Calculated properties

PET-MAD-S 1.6+D3(BJ) (machine-learned potential) predicts that BaLaS2F [P4/nmm] has a lowest optical phonon frequency at Γ (imaginary shown as negative) of 23.61 cm-1.
DFT-HSE06 predicts that LaPdCuGa [R3m, rhombohedral] has a lowest optical phonon frequency at Γ (imaginary shown as negative) of 54.27 cm-1.
PET-OMat-S (machine-learned potential) predicts that FeZnTi₂O₆ [R3, rhombohedral] has a lowest optical phonon frequency at Γ (imaginary shown as negative) of 126.3 cm-1.
DFT-PBEsol gives Hg2Cd3S3Te2 [R3m] a lowest optical phonon frequency at Γ (imaginary shown as negative) of 16.38 cm-1.
MACE-MPA-0 (machine-learned potential) gives CaMg₃La₂Ni₄ [C222, orthorhombic] a lowest optical phonon frequency at Γ (imaginary shown as negative) of 55.38 cm-1.
PET-OMAD-S (machine-learned potential) gives Ca₂Ag [Pnma, orthorhombic] a lowest optical phonon frequency at Γ (imaginary shown as negative) of 30.59 cm-1.
MACE-MPA-0 (machine-learned potential) predicts that Ta₃Ti₅ [R32, rhombohedral] has a lowest optical phonon frequency at Γ (imaginary shown as negative) of 60.81 cm-1.
MACE-MPA-0 (machine-learned potential) predicts that MgB₂GeO₆ [R3̄, rhombohedral] has a lowest optical phonon frequency at Γ (imaginary shown as negative) of 247.3 cm-1.
PET-MAD-S 1.6 (machine-learned potential) predicts that HfAl₂Ta₆C₆ [Immm, orthorhombic] has a lowest optical phonon frequency at Γ (imaginary shown as negative) of 97.46 cm-1.
DFT-PBEsol gives SrCuSeF [P4/nmm, tetragonal] a lowest optical phonon frequency at Γ (imaginary shown as negative) of 49.54 cm-1.
PET-MAD-S 1.6 (machine-learned potential) predicts that In4Al3P2As5 [R3m] has a lowest optical phonon frequency at Γ (imaginary shown as negative) of 29.27 cm-1.
DFT-PBEsol gives Rb₂GeClBr₃ [Immm, orthorhombic] a lowest optical phonon frequency at Γ (imaginary shown as negative) of -29.28 cm-1, a n at 589 nm of 2.440, a n at 193 nm of 1.748 and an Im(ñ) at 193 nm of 0.617.
DFT-PBEsol predicts that Na₅PO₄Te [P4/nmm, tetragonal] has a lowest optical phonon frequency at Γ (imaginary shown as negative) of 28.12 cm-1, a relative permittivity εr (electronic contribution, averaged over directions) of 2.988, a zero-frequency electronic refractive index (directional average) of 1.729 and a birefringence n∥ − n⊥ relative to the optic axis of -0.013.
MACE-MPA-0 (machine-learned potential) predicts that AuMgBi [P3m1] has a lowest optical phonon frequency at Γ (imaginary shown as negative) of 28.11 cm-1.
PET-OMat-S (machine-learned potential) predicts that TaRh₂Al₅ [I4/mmm, tetragonal] has a lowest optical phonon frequency at Γ (imaginary shown as negative) of 105.6 cm-1.
PET-OMat-S+D3(BJ) (machine-learned potential) predicts that C2H12F6N6Ti [C2/m] (at 2 GPa) has a lowest optical phonon frequency at Γ (imaginary shown as negative) of 74.52 cm-1.
SevenNet-l3i5 (machine-learned potential) predicts that PdSi₃P₄ [I4̄2m, tetragonal] has a lowest optical phonon frequency at Γ (imaginary shown as negative) of 56.15 cm-1.
PET-OMat-S (machine-learned potential) gives Ag₂Cu₂CrTe₄ [C2/m, monoclinic] a lowest optical phonon frequency at Γ (imaginary shown as negative) of 39.05 cm-1.
DFT-PBEsol gives Ag₂AuIn₄ [C2/m, monoclinic] a lowest optical phonon frequency at Γ (imaginary shown as negative) of 48.43 cm-1.
PET-OMat-S (machine-learned potential) predicts that Ti4NiAl5 [P4/mmm] has a lowest optical phonon frequency at Γ (imaginary shown as negative) of 86.07 cm-1.
MACE-MPA-0 (machine-learned potential) gives Fe₇Al [I4/mmm, tetragonal] a lowest optical phonon frequency at Γ (imaginary shown as negative) of 168.5 cm-1.
EAM (force field) predicts that Ti₅Cu₃Al₂ [P3m1, trigonal] has a lowest optical phonon frequency at Γ (imaginary shown as negative) of 29.80 cm-1.
PET-OMat-S (machine-learned potential) predicts that Cu₄RuAl₅ [P4/mmm, tetragonal] has a lowest optical phonon frequency at Γ (imaginary shown as negative) of 76.43 cm-1.
DFT-PBEsol predicts that 6H-SiC [P63mc] (started as P63mc) has a lowest optical phonon frequency at Γ (imaginary shown as negative) of 139.4 cm-1, a relative permittivity εr (electronic contribution, averaged over directions) of 7.182, a zero-frequency electronic refractive index (directional average) of 2.680 and a birefringence n∥ − n⊥ relative to the optic axis of 0.048. Experiment gives it an electronic permittivity of 6.7 (6H, 300 K), a refractive index of 2.6 (6H, visible range) and a size of the birefringence of 0.05 (6H, at 589 nm).
MACE-MPA-0 (machine-learned potential) gives MgHg5Se6 [R32] a lowest optical phonon frequency at Γ (imaginary shown as negative) of -67.58 cm-1.
PET-OMAD-S (machine-learned potential) gives Al6N5Sb [R3] a lowest optical phonon frequency at Γ (imaginary shown as negative) of 129.7 cm-1.
MACE-MPA-0 (machine-learned potential) predicts that Co₂Cu₇Sn₃ [Imm2, orthorhombic] has a lowest optical phonon frequency at Γ (imaginary shown as negative) of 75.45 cm-1.
PET-OMat-S (machine-learned potential) predicts that Ni2CuIn2 [P3m1] has a lowest optical phonon frequency at Γ (imaginary shown as negative) of 75.71 cm-1.
PBEsol+D3(BJ) gives KGaPbS4 [I-4] a lowest optical phonon frequency at Γ (imaginary shown as negative) of 58.58 cm-1.
rVV10 gives C₄H₂₁NO₆ [P2₁/m, monoclinic] (pressurized to 0.5 GPa) a lowest optical phonon frequency at Γ (imaginary shown as negative) of 46.30 cm-1.
DFT-PBEsol gives NbRuCo [P6₃/mmc, hexagonal] a lowest optical phonon frequency at Γ (imaginary shown as negative) of 123.0 cm-1.
PET-OMAD-S (machine-learned potential) predicts that MgCdZnSnS₄ [I4̄, tetragonal] has a lowest optical phonon frequency at Γ (imaginary shown as negative) of 45.38 cm-1.